Computed values

## amorphous InGaZnO4 with a low mass density of 4.75 g cm⁻³, In atom (neighbours O at 2.12, 2.15, 2.17, 2.20 and 2.23 Å; nearest metal Zn at 3.17 Å; 4.34 Å from the defect) at interstitial H (charge 0; as H on metal; nearest metals Zn at 1.7 Å, Ga at 2.0 Å, Zn at 3.3 Å, Zn at 3.7 Å and In at 3.7 Å)
LAK on r²SCAN geometries results
remark: a learned potential made the glass; the structure isn't a minimum in HSE06; the isotropic part lacks core polarization; this form is never the stable one in HSE06
isotropic ¹¹⁵In hyperfine coupling: -52.1 MHz
principal ¹¹⁵In hyperfine value (smallest in size): -51.3 MHz
principal ¹¹⁵In hyperfine value (middle in size): -52.4 MHz
principal ¹¹⁵In hyperfine value (largest in size): -52.6 MHz